Calculated properties

## amorphous InGaZnO4 quenched at 3 K/ps, O vacancy (charge +1; the missing O was bonded to 1 Ga and 3 Zn; nearest metals Ga at 1.9 Å, Zn at 2.1 Å, Zn at 2.8 Å, Zn at 3.1 Å and Ga at 3.3 Å)
r²SCAN results
remark: not checked against measurements; a learned potential made the glass; it may ionize in a larger cell; this form is never the stable one in HSE06
standard deviation of the whole ESR pattern from In, Ga and H hyperfine splittings: 87.6 mT
standard deviation of the whole ESR pattern from In, Ga and H hyperfine splittings (without the nucleus that adds most): 10.2 mT
participation ratio of the spin (as a share of a cell of about 170 atoms): 0.031